{"formula": "Cl migration (outward) at RuAl(100) (Al termination)", "case": "absorbed Cl (up to 2.15 Å deep) to adsorbed, each in its lowest-energy site, 1.4 atoms/nm²", "xc": "RPBE + harmonic transition-state theory on rescaled rev-vdW-DF2 geometries and vibrations", "remark": "not checked against measurements; a host atom moved far off its site; a lower route may have been missed; the saddle leads to a state with a displaced host atom", "base-10 logarithm of the rate constant in s⁻¹ at 200 °C": 5.7, "base-10 logarithm of the rate constant in s⁻¹ at 300 °C": 6.9, "base-10 logarithm of the rate constant in s⁻¹ at 400 °C": 7.8}
{"formula": "wurtzite GaN", "sg": "P63mc", "case": "interstitial W, in its lowest form at each charge", "xc": "DD-r2SCAN", "remark": "not checked against measurements", "V_rel (q = +2, E_F = VBM) [Å^3]": 22.6, "V_rel (q = +2, E_F = CBM) [Å^3]": 34.7, "linear strain dependence of the formation energy under in-plane biaxial tension on (001), defect charge +2, Fermi level pinned at the valence band edge [meV/%]": -311, "strain sensitivity of the defect formation energy under [100] uniaxial tensile stress, signed minimum over orientations (q = +2, Fermi level at VBM) [meV/%]": -136, "upper limit over orientations of the formation energy vs. tensile strain slope, uniaxial stress along [100], charge +2, Fermi energy at the valence band edge [meV/%]": -89}
{"formula": "neutral Hf–O bond hydrolysis in Hf(OH)2F–OHf(OH)3 (HfO2 cluster model) in water", "case": "+3 explicit H2O, pure H2O, hydrolysis", "xc": "ωB97M-V/SMD//B3LYP-D4", "remark": "this method missed its lab check; the metal has fewer neighbors than in many solids, so may react far more easily than its film; the metal may hold too few waters; ωB97M-V's barriers on metals are below measured ones; forms with a further bridge, which can be much lower, were left out", "ΔG‡ at 25 °C (maximum rise in G from the reactants or any prior minimum) [kJ/mol]": 59.4, "common logarithm of the transition-state theory (TST) rate per bond per second in pure water at 25 °C": 2.4}
{"formula": "amorphous SiO2 surface with an OH density of 4.1 nm⁻²", "case": "reaction O-H* + WCl5 → O-WCl4* + HCl at a full inhibitor layer of (dimethylamino)trimethylsilane (bound by SiMe3(NMe2) + H* → SiC3H9* + C2H7N; 2.8 per nm²), supercell area of 1.45 nm²", "xc": "r2SCAN+rVV10", "remark": "one patch of a glass that a learned potential made; the slab has a lower form", "H–Cl distance of the forming or breaking bond in the activated complex [Å]": 1.44, "W–O distance of the forming or breaking bond in the activated complex [Å]": 2.03, "O–H distance of the forming or breaking bond in the activated complex [Å]": 1.35, "W–Cl distance of the forming or breaking bond in the activated complex [Å]": 2.63}
{"formula": "Mg-doped wurtzite ZnO with Mg on 50% of cation sites", "case": "(0001) film under 0% biaxial strain, one quasirandom Zn24Mg24O48 supercell, lowest of the unconstrained polarization-reversal paths found, 48 f.u. reversed", "xc": "r2SCAN", "remark": "not checked against measurements", "polarization switching barrier [meV per formula unit]": 54.0}
{"formula": "a-InGaZnO (In:Ga:Zn = 5:1:3)", "case": "In atom (bonded to 5 O; 2.70 Å from the defect) at an O vacancy (charge 0; the missing O was bonded to 3 In and 1 Zn; nearest metals In at 1.7 Å, In at 1.9 Å, Zn at 2.2 Å, In at 2.7 Å and In at 3.5 Å)", "xc": "r2SCAN", "remark": "not checked against measurements; a learned potential made the glass; with the core hole its sign may differ", "initial-state In 1s core-level shift (CLS) from the mean In binding energy in the defect-free film [eV]": 0.17, "ΔE_B(In 1s, initial state) with respect to the same site in the defect-free cell [eV]": -0.06}
{"formula": "nitrogen-on-oxygen substitutional defect in InGaZnO4 (amorphous, low density, 5.53 g/cm³)", "case": "where the host O had one 1.98 Å bond to Zn and three bonds to In of 2.15, 2.40 and 2.40 Å", "xc": "HSE06 (relaxed in HSE06)", "remark": "a learned potential made the glass; not checked against measurements, and a related check on crystals missed; one site in one model", "(+/0) level's depth below the conduction band minimum [eV]": 0.08, "(0/−) level's depth below the conduction band minimum [eV]": 0.70, "(+/−) level relative to the valence band maximum [eV]": 2.26, "(+/0) level relative to the valence band maximum [eV]": 2.57, "(0/−) level relative to the valence band maximum [eV]": 1.95}
{"formula": "amorphous Al2O3 surface with an OH density of 7.2 nm⁻²", "case": "trimethylaluminium adsorbed on a full inhibitor layer of (dimethylamino)trimethylsilane (bound by SiMe3(NMe2) + H* → SiC3H9* + C2H7N; 2.7 per nm²), less one molecule per cell,, A = 1.11 nm², P = 10 Pa", "xc": "transition-state theory on optB88-vdW//r2SCAN+rVV10", "remark": "not checked against measurements; one patch of a glass that a learned potential made; the slab has a lower form; with estimated vibrations", "log10 θ_eq of the intact molecule at 250 °C, neglecting reactions": 0.0}
{"formula": "an O vacancy in amorphous Ga-Zn oxide (Ga:Zn = 2:1)", "case": "mean over samples", "xc": "HISS + transition-state theory with r2SCAN prefactors", "remark": "a learned potential made the glass; not checked against measurements", "activation energy for defect diffusion (charge +2, 100–400 °C) [eV]": 1.84}
{"formula": "Si(111), with one H on each top Si atom", "case": "ordered monolayer of the alkyne C20H38 (Si-H* + R-C≡CH → Si-CH=CHR*, R = octadecyl), 3.13 molecules per nm², 2 per cell", "xc": "optB88-vdW on rev-vdW-DF2 geometries", "remark": "this kind of calculation missed its lab check; such changes were mostly too negative", "vacuum level shift ΔE_vac on coating, excluding band bending [eV]": -0.86}
{"formula": "coincidence interface of Si-terminated CoSi2(111) with N-terminated WC-type TaN(0001)", "case": "7:12 lattice match, 10.9° rotation, strains of -2.2% and -2.2% in TaN", "xc": "RPBE", "remark": "not checked against measurements; an idealized interface; its electronic or magnetic state is unsure; a lower structure may exist; the clean interface may be only metastable", "work of cleaving inside the CoSi2, leaving its interfacial layer attached [J m-2]": 2.41}
{"formula": "surface reaction CH2C(C)C(C)CH2O* + O* ⟶ CH2C(C)C(C)CHO* + OH* on the Ru(0001) slab", "xc": "rev-vdW-DF2", "remark": "not checked against measurements", "Δ_rE for separately adsorbed species [eV]": 0.45}
{"formula": "polar Pca2₁ phase of Hf0.5Zr0.5O2 with 3.12 cat.% Mg and compensating vacancies on 1.56% of O sites", "case": "(111) thin film under -3% biaxial strain, one quasirandom Zr16Hf15MgO63 supercell", "xc": "HSE06 on r2SCAN+rVV10 geometries", "remark": "not checked against measurements", "calculated electronic band gap (counting any defect levels) [eV]": 5.31}
{"formula": "B-decorated Σ5 (310)[001] symmetric tilt grain boundary in bcc Mo", "case": "interstitial solute, 6.37×10¹⁴ atoms/cm²", "xc": "PBEsol + Landauer transport", "remark": "the same calculation in r2SCAN missed its lab check on pure metals' clean boundaries; the solute changed the boundary's structure", "Δγ_GB (specific resistance change from the clean GB) [fΩ m²]": 0.728, "resistance-area product [fΩ m²]": 1.36, "average reflection probability R [%]": 63.3, "Landauer conductance per unit area [×10¹⁵ S/m²]": 0.4641}
{"formula": "near-interface Ga vacancy with 2 added H in an amorphous HfO2/amorphous InGa3Zn2O8 stack", "case": "a-InGa3Zn2O8 side of interface 1, d = 3.0 Å", "xc": "HSE06", "remark": "one site in one model", "total spin magnetization in charge state 0 [Bohr magnetons]": 1, "largest Hirshfeld-projected spin on any one atom, an O atom, charge state 0 [Bohr magnetons]": 0.82}
{"formula": "Sb diffusion along the Σ5 (310)[001] symmetric tilt grain boundary in fcc Cu", "xc": "PBEsol", "remark": "the same calculation in r2SCAN missed its lab check", "energy change on segregation from the lowest-energy site in bulk Cu (negative if energetically favourable) [eV]": -1.03}